DFT-HSE06 gives ordered ZrTa0.5Nb0.5O4F (P2) (biaxially strained by +2.25% in the (001) plane, cell otherwise fixed) (remark: without LO-TO splitting) an ω_max(Γ) of 894 cm^-1.